[DFT-PBEsol] rhombohedral CrNbCN in R3m: calculated band-gap energy = 0.0 eV
[DFT-r2SCAN] 2H-aluminum nitride: low-frequency dielectric constant = 8; vs measured: static permittivity = 9 (wurtzite, at 1 MHz)